Calculated properties

Crystal; Space group; Functional; Remark; Result
YNi4PSe4; #12; r2SCAN+rVV10; the magnetic order is undecided; total magnetic moment per atom 0.04 Bohr magnetons per atom
CuVO3; #161; r2SCAN+U+rVV10; -; formation energy per atom -1.74 eV/atom
NiPdAu3; #8; PBEsol; -; atomic volume 15.2 Å3/atom
Cu5AuSn2; #25; r²SCAN; -; "shear modulus 35 GPa; modulus of elasticity in tension 96 GPa"
CrNb11N6; #8; r²SCAN; -; formation energy per atom -0.97 eV/atom
BaGeO2; #63; HSE06; -; calculated E_gap 1.41 eV
Cr5B4; #115; r²SCAN; the magnetic order is undecided; "largest atomic magnetic moment 1.69 μ_B; magnetization 0.11 T; abs((N_↑ − N_↓)/(N_↑ + N_↓)) at EF 11 %; energy of the lowest non-ferromagnetic order relative to the ferromagnetic state -33 meV per magnetic atom"
(131)-oriented LaNi2Rh5B2 surface; #65; PBEsol; -; work function φ 3.95 eV